Relaxed structures from a DFT study of interstitial Si near the interface of SiO2 on Si3N4

They can include metastable forms and reference structures, such as a clean host or a free molecule. Learned potentials proposed many of the starting structures, and made any amorphous part.

A periodic cell (H22N162O150Si195, charge +2), relaxed in HSE06:
529
Lattice="11.3 11.3 0 -11.3 11.3 0 0.0291 0.0511 25.4063" pbc="T T T"
O 6.306 10.142 0.139
Si -4.428 8.628 0.249
Si 6.869 8.621 0.237
O -4.997 10.146 0.152
Si -8.082 9.733 0.316
Si 3.218 9.725 0.303
O -0.794 10.589 0.334
O 10.495 10.587 0.35
O -2.287 5.894 0.37
N 1.797 6.472 0.351
N -0.577 7.871 0.446
O -2.291 17.204 0.366
N 1.796 17.782 0.353
N -0.578 19.178 0.448
Si -1.657 2.252 0.713
Si -1.663 13.557 0.7
O 5.001 5.92 0.797
N -7.105 8.371 0.822
N 4.197 8.365 0.809
O 5 17.228 0.802
N 1.682 9.264 0.883
N 1.679 20.573 0.894
O -0.215 2.955 0.979
O -0.217 14.255 0.964
Si 1.156 2.032 1.079
N -7.521 11.147 1.105
N 3.78 11.141 1.089
Si 1.157 13.336 1.067
Si -5.166 16.098 1.084
Si 6.132 16.104 1.083
N -3 3.089 1.297
Si 3.487 3.834 1.333
Si -5.788 10.91 1.296
Si 5.512 10.905 1.282
N -2.999 14.395 1.302
Si 3.484 15.145 1.329
Si -1.284 6.614 1.41
Si -1.287 17.919 1.408
N -5.027 12.334 1.64
N 6.274 12.332 1.623
O -8.741 13.848 1.698
O 2.557 13.861 1.693
N -6.205 14.814 1.735
N 5.093 14.818 1.726
N -4.668 7.967 1.839
N 6.632 7.963 1.828
N -2.027 12.177 1.84
Si -0.671 11.133 1.887
Si 10.627 11.127 1.9
N 9.278 12.179 1.871
N -0.089 5.511 2.01
Si 1.531 6.135 1.969
N -0.089 16.819 2.012
Si 1.53 17.444 1.971
Si -3.518 12.896 2.087
Si 7.778 12.892 2.082
N 0.676 0.893 2.246
N 0.686 12.19 2.222
N 2.724 4.968 2.346
N 2.726 16.281 2.345
N -4.184 5.282 2.437
Si -6.264 8.417 2.378
Si 5.035 8.412 2.365
N -4.184 16.583 2.437
Si 1.305 9.193 2.573
Si 1.308 20.495 2.585
Si -5.773 13.46 2.732
Si 5.52 13.457 2.71
Si -3.263 3.892 2.798
N 5.206 10.05 2.802
N -6.097 10.054 2.816
Si -3.261 15.194 2.808
N -2.143 7.095 2.91
H -1.023 9.062 2.944
N -0.311 9.779 2.864
Si -7.54 11.021 2.893
Si 3.757 11.01 2.876
Si -3.902 18.223 2.946
N -2.147 18.407 2.903
H -1.019 20.353 2.936
N -0.312 21.079 2.889
Si -3.896 6.924 2.951
N 1.471 7.543 3.082
N 1.485 18.849 3.093
H 3.629 6.872 3.447
N -4.217 13.848 3.426
N 7.074 13.845 3.416
Si -0.314 4.617 3.453
N -8.921 10.192 3.53
N 2.386 10.18 3.518
Si -0.314 15.919 3.455
H 3.649 18.166 3.473
N -6.99 12.569 3.644
N 4.312 12.559 3.621
N -1.805 3.844 3.736
N -6.885 7.482 3.698
N 4.403 7.475 3.676
N 0.884 14.73 3.749
N -1.803 15.152 3.743
Si 0.723 1.704 3.844
N 0.883 3.428 3.754
Si 0.711 12.999 3.825
Si 2.386 15.544 3.843
Si 2.388 4.242 3.851
H -1.564 1.857 4.13
H -1.57 13.167 4.083
N -0.811 1.322 4.532
Si -1.636 6.708 4.541
N -0.83 12.593 4.454
Si -1.64 18.01 4.53
N -4.455 7.36 4.59
N 6.821 7.366 4.581
N 2.418 5.669 4.735
N -0.136 5.98 4.657
Si 1.338 6.913 4.717
N 2.423 16.959 4.748
N -0.131 17.296 4.652
Si 1.351 18.211 4.728
N -9.335 12.447 4.931
N 1.964 12.444 4.905
N 3.424 3.522 5.011
N 3.455 14.823 4.973
Si 5.234 7.182 5.141
Si -9.388 10.727 5.11
Si 1.884 10.719 5.09
Si -7.763 13.161 5.11
Si 3.527 13.162 5.066
H 7.437 13.751 5.124
N -2.846 16.851 5.13
N -2.835 5.538 5.162
Si -6.037 7.2 5.157
H -3.87 13.76 5.206
Si -2.246 3.999 5.448
Si -2.253 15.313 5.46
N 0.322 10.421 5.678
N 0.332 21.766 5.735
Si -1.021 11.617 5.78
Si 10.293 11.61 5.817
N -2.039 19.083 5.839
Si -3.497 6.844 5.934
N -2.024 7.778 5.851
N 8.069 13.974 5.913
Si -3.52 18.138 5.917
Si 3.298 4.986 5.964
N 4.862 5.649 6.02
N -3.225 14.009 5.968
Si 3.336 16.272 5.951
N 4.895 16.95 6.027
N 1.836 7.698 6.208
N -8.217 10.124 6.243
N 1.866 18.98 6.229
N 3.056 10.142 6.251
N -2.378 10.685 6.28
N 8.929 10.7 6.317
H -0.416 4.909 6.382
H -5.726 10.653 6.42
H -0.423 16.281 6.353
N 5.036 8.252 6.54
H 5.52 10.639 6.498
N -6.22 8.261 6.559
N -1.091 4.203 6.66
N -7.114 12.816 6.69
N 4.197 12.845 6.658
N -1.097 15.587 6.652
Si -7.929 8.503 6.797
Si 3.332 8.508 6.782
Si -2.001 9.088 6.89
Si -2.014 20.364 6.897
Si -6.997 11.113 6.968
Si 4.233 11.147 6.976
N -0.574 12.156 7.322
N 2.251 5.176 7.369
N -4.275 6.556 7.416
Si 0.349 10.645 7.38
N 2.35 16.431 7.392
Si -5.515 16.55 7.426
Si 5.812 16.592 7.44
N -4.307 17.829 7.391
Si 0.389 21.872 7.427
N -0.584 0.826 7.476
Si 7.476 13.758 7.479
Si -3.815 13.788 7.556
Si 1.8 6.803 7.738
N 7.638 9.118 7.664
N -3.594 9.163 7.746
Si 7.842 10.821 7.68
N -5.231 14.832 7.658
N 6.105 14.838 7.668
Si 1.871 18.055 7.746
Si 6.281 8.083 7.825
Si -3.306 10.897 7.76
Si -4.958 8.14 7.86
N -4.495 12.171 7.928
N 6.748 12.167 7.902
N -0.54 9.291 7.955
Si 4.71 13.845 8.033
N -0.55 20.556 7.973
N -9.603 11.453 8.098
N 1.625 11.516 8.146
Si -6.613 13.833 8.081
Si -1.019 15.089 8.243
N 0.615 3.121 8.343
Si -1.033 3.741 8.268
N 3.144 7.693 8.322
N 0.626 14.45 8.274
N 3.191 18.973 8.33
Si 0.524 12.793 8.415
Si 0.745 1.479 8.521
N -2.37 2.6 8.479
N -2.355 14.019 8.513
Si 1.976 4.091 8.64
Si 2.013 15.322 8.642
N -7.058 10.822 8.702
N 4.165 10.97 8.723
N 4.884 5.531 8.837
Si 9.703 12.406 8.905
N 3.336 14.319 8.907
N -8.033 14.386 8.861
N 4.935 16.832 8.871
N 0.619 18.209 8.94
N 0.565 6.963 8.952
N 8.774 11.057 9.137
N -2.412 11.169 9.201
Si -5.619 11.669 9.242
Si 5.635 11.658 9.231
Si 0.232 8.62 9.311
Si 0.259 19.849 9.305
Si -6.975 7.017 9.449
Si 4.273 7.003 9.431
N 5.598 8.132 9.443
Si -8.668 10.925 9.427
N -5.662 8.148 9.473
Si 2.55 11.001 9.461
N -1.076 4.816 9.589
Si -1.886 12.766 9.595
N -1.046 16.139 9.599
H -6.033 16.288 9.602
H 5.393 16.35 9.639
N -6.222 13.146 9.706
N 5.275 13.212 9.841
N -0.233 1.091 9.922
H -1.992 5.11 9.9
N 1.69 9.564 9.876
N 1.699 20.828 9.854
N -0.201 12.574 9.983
N 1.703 4.839 10.167
Si 0.24 5.744 10.205
N 6.434 10.613 10.241
H -1.868 16.055 10.178
N 1.761 16.1 10.169
Si 0.285 17.004 10.212
N -4.818 10.653 10.304
Si -7.743 13.607 10.404
Si 3.585 13.603 10.477
Si 7.975 11.225 10.617
N -8.958 12.321 10.588
Si 6.91 14.203 10.614
Si -3.236 11.187 10.692
N 2.427 12.316 10.693
Si 5.874 9.102 10.829
N -0.396 8.701 10.903
Si -5.416 9.147 10.853
N -0.381 19.952 10.882
N 3.858 6.488 11.027
H -2.495 7.057 11.033
N -2.852 12.886 10.988
N 7.995 12.939 11.021
N 3.888 17.804 11.042
H -2.481 18.298 11.04
Si 0.593 0.817 11.368
Si 2.921 5.024 11.357
Si 0.632 12.174 11.403
Si 2.964 16.34 11.362
Si 1.173 9.222 11.475
Si 1.179 20.495 11.458
N -7.645 14.773 11.701
N 3.708 14.792 11.732
N -0.136 6.264 11.835
Si -1.328 7.555 11.779
N -0.098 17.534 11.841
Si -1.311 18.806 11.764
O -4.241 8.755 11.933
O 7.103 8.774 11.872
N -6.822 9.188 11.908
N 4.501 9.15 11.905
N 8.718 10.839 12.121
N -2.59 10.773 12.249
Si 3.764 7.628 12.316
Si -7.517 7.653 12.326
N -10.368 10.666 12.255
N 0.962 10.691 12.28
N 2.043 8.021 12.39
Si 8.994 12.54 12.442
N 2.052 19.319 12.398
N -0.593 1.636 12.518
Si -2.22 12.487 12.507
N -0.512 12.907 12.611
O 2.226 5.425 12.777
O 2.265 16.723 12.788
Si 1.151 6.628 12.934
O -5.714 16.042 12.926
Si 1.176 17.916 12.943
Si -3.859 9.952 13.014
Si 7.487 9.967 12.955
N -5.209 11.077 13.031
N 6.115 11.072 12.994
O 5.594 16.06 12.975
N -1.689 8.178 13.328
Si 4.646 10.228 13.298
Si -6.684 10.258 13.318
Si -6.785 14.835 13.253
Si 4.525 14.859 13.304
N -1.693 19.475 13.291
H -1.121 8.993 13.527
O -8.051 11.124 13.49
O 3.299 11.112 13.492
O 5.429 13.552 13.541
H -1.064 20.23 13.54
O -5.902 13.545 13.587
N 4.647 7.048 13.747
O -3.267 12.965 13.673
O 8.034 12.957 13.691
N -6.637 7.079 13.762
Si -9.611 10.758 13.783
Si 1.735 10.756 13.797
Si -5.286 5.993 13.944
O -3.838 6.769 13.901
Si -5.294 17.264 13.905
O -3.862 18.082 13.861
Si 6.499 12.441 13.956
Si -4.793 12.46 13.96
Si 0.059 1.919 14.082
O 1.142 3.104 14.153
Si 0.126 13.19 14.153
O 1.179 14.405 14.225
O 0.844 6.904 14.509
Si -2.885 7.958 14.537
O -10.426 11.898 14.533
O 0.84 18.203 14.509
Si -2.89 19.251 14.499
O 3.564 3.73 14.589
N 7.609 9.483 14.606
O 0.971 11.888 14.612
O 3.6 15.021 14.648
O 1.542 9.437 14.67
N -3.732 9.456 14.659
O 1.485 20.75 14.671
N 4.887 9.537 14.873
N -6.452 9.572 14.899
O -1.085 2.174 15.165
Si 4.528 7.917 15.238
O -1.049 13.429 15.207
O -5.1 5.185 15.342
Si -6.783 7.947 15.254
O -5.081 16.465 15.305
Si 2.204 3.29 15.389
Si 1.541 8.037 15.461
O -4.906 11.848 15.469
O 6.376 11.833 15.455
Si 2.233 14.596 15.458
Si 1.523 19.346 15.462
Si -5.013 10.211 15.642
Si 6.308 10.191 15.62
O 3.061 7.645 15.829
O 3.043 18.961 15.82
O -2.195 19.062 15.937
O -2.184 7.776 15.972
O -8.917 13.166 16.197
O -5.675 7.418 16.336
O 5.651 7.398 16.309
O 2.415 13.184 16.274
O 1.502 4.363 16.427
O 1.535 15.685 16.477
Si -4.974 5.992 16.737
Si -4.956 17.266 16.703
Si -1.077 1.991 16.77
O -0.805 5.806 16.837
Si -1.062 13.285 16.812
O -0.79 17.113 16.826
O 0.825 8.256 16.878
O 0.816 19.558 16.884
O 0.074 0.965 17.224
O -5.149 9.979 17.246
O 6.176 9.968 17.225
O -2.549 12.845 17.177
O 8.74 12.848 17.151
Si -1.997 18.103 17.228
O -3.483 6.127 17.349
Si -2.001 6.805 17.252
O 0.089 12.271 17.29
O -3.468 17.405 17.325
Si 0.197 4.665 17.391
Si -9.622 12.204 17.355
Si 1.692 12.199 17.404
Si 0.204 15.979 17.409
O -0.739 3.368 17.498
O -9.341 10.585 17.477
O 1.969 10.58 17.496
O -0.725 14.678 17.511
O -5.822 16.424 17.728
O 5.467 16.439 17.759
Si 1.217 9.257 18.109
Si 1.219 20.564 18.108
O -6.616 14.097 18.378
O 4.688 14.1 18.386
Si 7.976 13.093 18.545
Si -5.47 10.779 18.629
Si 5.845 10.771 18.61
Si -3.329 13.092 18.561
O -4.022 14.555 18.59
O 7.278 14.555 18.586
O -1.639 18.831 18.641
O -1.636 7.519 18.669
O -0.208 9.701 18.74
O 4.392 11.468 18.748
O -4.469 12.009 18.718
O 6.844 12.001 18.698
O -9.038 12.893 18.698
Si -5.497 15.213 18.733
Si 5.806 15.217 18.746
O -0.202 21.009 18.745
O -6.927 11.467 18.758
O 2.273 12.869 18.757
O 0.588 5.064 18.889
O 0.575 16.394 18.906
Si -7.478 12.948 19.125
Si 3.842 12.944 19.144
O 2.094 8.398 19.191
O 2.101 19.709 19.193
Si -1.322 20.152 19.548
Si -1.324 8.854 19.557
O -2.254 12.802 19.721
O 9.051 12.8 19.704
O -2.742 9.581 19.784
O 8.56 9.577 19.775
O -5.268 9.844 19.94
O 6.039 9.834 19.919
O 3.83 6.563 20.216
O -5.563 15.932 20.168
O 5.748 15.931 20.185
O 3.845 17.876 20.219
Si 0.731 4.96 20.493
Si 2.497 7.466 20.476
Si 0.742 16.273 20.506
Si 2.51 18.778 20.48
O 1.832 3.804 20.733
O -7.397 13.401 20.67
O 3.937 13.411 20.685
O 1.849 15.115 20.724
O 1.302 6.434 20.905
Si -3.933 9.847 20.865
Si 7.367 9.84 20.854
O 1.32 17.744 20.919
Si 4.834 5.609 21.081
O -0.697 8.753 21.061
Si 4.843 16.919 21.088
O -0.7 20.047 21.056
Si 8.964 12.288 21.238
O -0.651 4.537 21.285
Si -2.335 12.293 21.254
O -0.639 15.848 21.297
Si 3.126 3.236 21.514
O -3.638 11.328 21.504
O 7.661 11.324 21.488
Si 3.14 14.546 21.513
O -1.067 11.365 21.622
O 10.233 11.36 21.607
O 2.861 8.45 21.721
O 2.872 19.762 21.726
O 3.993 4.532 21.959
O -5.504 6.534 21.991
O 5.789 6.526 21.982
O -4.035 8.714 22.018
O 7.261 8.707 22.006
O -2.337 13.71 22.042
O 8.96 13.702 22.031
O 3.996 15.847 21.965
Si -0.467 9.962 22.146
Si -0.465 21.261 22.138
O -10.189 10.267 22.372
O 1.11 10.265 22.379
Si -1.263 3.546 22.455
Si -1.256 14.853 22.462
O -8.645 13.757 22.825
O 2.662 13.767 22.82
Si -4.487 7.406 22.88
Si 6.808 7.397 22.87
O -0.023 2.682 23.007
Si -9.117 9.214 22.968
Si 2.179 9.204 22.964
O -0.015 13.986 23.006
O -3.207 6.492 23.289
O -3.212 17.784 23.28
O -1.173 9.462 23.508
O -1.167 20.773 23.508
Si 1.399 2.936 23.686
O -1.978 4.323 23.689
Si 1.407 14.247 23.681
O -1.968 15.63 23.697
O 1.448 4.614 23.761
O 1.27 8.145 23.799
O 1.451 15.926 23.755
O 1.272 19.458 23.804
O 3.675 6.537 24.014
O 3.676 17.853 24.018
O -8.089 9.833 24.074
O 3.214 9.822 24.062
Si -2.965 5.362 24.436
N -5.184 7.788 24.403
N 6.113 7.78 24.392
Si -2.966 16.664 24.435
Si 2.539 5.498 24.586
Si 2.538 16.812 24.584
H -1.75 13.124 24.736
H 9.564 13.103 24.753
O 1.49 1.892 24.927
O 1.505 13.202 24.918
O -4.373 4.767 25.028
O -4.372 16.063 25.027
Si -6.592 7.17 25.141
Si 4.708 7.158 25.133
Si -1.339 9.271 25.096
Si -1.342 20.572 25.093
O 3.352 4.233 25.195
O 3.352 15.548 25.192
Si 1.076 7.989 25.387
O -2.854 8.889 25.379
O 8.443 8.884 25.362
Si 1.075 19.299 25.392
